1. Ti (space group P63/mmc), Zn substituting for Ti at the unstable stacking fault for 1/3[-12-10] slip on (10-10): r2SCAN (remark: this method probably overstates the magnetism) distance from Zn to its nearest atom (on the site nearest the fault plane) 2.709 Å, distance from Zn to its nearest atom (far from the fault) 2.833 Å